## HfCp(NMe2)3 adsorbed on bare Ru(0001), coverage 0.99 per nm², intact
vdW-DF2 results
shortest bond from adsorbate N to surface Ru: 2.35 Å